DFT results

Ga_Al (next to 8 Al, 2 Cu and 2 Ti) in tetragonal Al9CuAgTi (P4mm) (1 in every 36 substituted) was studied in r2SCAN, where its substitution energy equals 0.14 eV.
Within PBEsol, Ta_Ca in orthorhombic Pd2CaSb (Pnma) (1 in every 8 substituted) is found to have a substitution energy of 2.91 eV.
Sb_Cd (next to 3 S and 1 Se) in trigonal Cd3Mg3S2Se4 (P3m1) (1 in every 12 substituted) was studied in PBEsol, where its substitution energy equals 2.46 eV.
Within PET-MAD-S 1.6 (machine-learned potential), Si substituting for Ga (5-fold site) in SrPtGa3 (C2/c) (1 in 18) is found to have a substitution energy of -0.01 eV.
Mg_Nb (4-fold site) in tetragonal Nb4N3 (1 in every 20 substituted) was studied in r2SCAN+SOC (remark: doubtful: it includes the strain energy of another functional's geometry), where its substitution energy equals 1.04 eV.
Pd_Pt in trigonal NiPtBa6 (P-31c) (1 in every 4 substituted) was studied in PET-OMat-S (machine-learned potential), where its substitution energy equals 0.65 eV.
Se_P in tetragonal AlGa3P4 (I-42m) (1 in every 16 substituted) was studied in r2SCAN, where its substitution energy equals 0.90 eV.
Within BLYP, Au_Pt (next to 8 Pt and 4 Zn) in tetragonal ZnPd2Pt5 (I4/mmm) (1 in every 25 substituted) (remark: doubtful: it includes the strain energy of another functional's geometry) is found to have a substitution energy of 0.56 eV.
Within r2SCAN, Hg_Al in trigonal silver aluminum sulfide (P3m1) (1 in every 9 substituted) is found to have a substitution energy of 4.08 eV.
Hg_Ga in orthorhombic GaIn3Se4 (Pmm2) (1 in every 4 substituted) was studied in HSE06+D3(BJ) (remark: doubtful: it includes the strain energy of another functional's geometry), where its substitution energy equals 1.51 eV.
Within rev-vdW-DF2, Sn substituting for Bi in CaCuBi (P4/nmm) (1 in 8) (remark: doubtful: it includes the strain energy of another functional's geometry) is found to have a substitution energy of -0.04 eV.
Within HSE06, Sb_Cd in orthorhombic Cd2GeAs4 (Pnma) (1 in every 8 substituted) (remark: doubtful: it includes the strain energy of another functional's geometry) is found to have a substitution energy of 1.82 eV.
Al_V in tetragonal zircon bismuth vanadate (1 in every 6 substituted) was studied in LDA, where its substitution energy equals 4.10 eV.
Pb substituting for Al in L12 TiAl3 (Pm-3m) (1 in 24) was studied in PET-MAD-S 1.6 (machine-learned potential), where its substitution energy equals 2.04 eV.
Within r2SCAN+rVV10, Se_Te (site 1 of 2) in monoclinic W3S4Te2 (Cm) (1 in every 6 substituted) is found to have a substitution energy of -0.95 eV.
Within SevenNet-l3i5 (machine-learned potential), F_O (site 3 of 4) in monoclinic Y5Ge2O12 (C2/m) (1 in every 24 substituted) is found to have a substitution energy of -3.51 eV.
Within r2SCAN, Al_B in rhombohedral Pt6Sr2BSb (R-3m) (1 in every 4 substituted) is found to have a substitution energy of 0.64 eV.
Within PET-MAD-S 1.6 (machine-learned potential), Nb_Ti (3-fold site) in hexagonal titanium monoxide (P-62m) (1 in every 18 substituted) is found to have a substitution energy of 1.41 eV.
Sn substituting for Bi in Sc2PBi (P63/mmc) (1 in 8) was studied in HSE06, where its substitution energy equals 0.61 eV.
Ag substituting for Fe (13-fold site) in Fe5Al8 (I-43m) (1 in 10) was studied in PBEsol, where its substitution energy equals 0.75 eV.
Co_B in wurtzite boron phosphide (1 in every 24 substituted) was studied in MACE-MPA-0 (machine-learned potential), where its substitution energy equals 1.13 eV.
S substituting for Cl in Rb2KRhCl6 (P-3m1) (1 in 18) was studied in PBEsol, where its substitution energy equals 2.26 eV.
F_O in cubic ScBa2AsO6 (Fm-3m) (1 in every 24 substituted) was studied in r2SCAN+rVV10, where its substitution energy equals -0.10 eV.
Within PET-MAD-S 1.6 (machine-learned potential), Au_Pd in tetragonal Ga2PdRhLa (I-4m2) (1 in every 5 substituted) (remark: doubtful: it relaxed to a cell whose proportions differ from the given one's by over 8%) is found to have a substitution energy of 0.50 eV.